Crystal; System; Theory; Remark; QCC C_Q for In-115 [MHz]; Quadrupolar asymmetry
amorphous InGaZnO4 of low density (5.53 g/cm³); "In atom (neighbours O at 2.02, 2.10, 2.18 and 2.23 Å; H at 1.88 Å; nearest metal In at 3.24 Å; 1.88 Å from the defect) at an O vacancy holding two H (charge 0; as two H on metals; the missing O was bonded to 4 In; nearest metals In at 2.1 Å, In at 2.3 Å, In at 2.3 Å, In at 2.5 Å and Zn at 3.5 Å)"; LAK on r2SCAN geometries; "such values missed their lab check, which had only other elements; a learned potential made the glass; the structure isn't a minimum in HSE06"; -290; 0.24